| crystal | space group | functional | room-temperature resistivity [μΩ·cm] |
|---|---|---|---|
| ZrAgInAl | Pmmm | r2SCAN | 13.4 |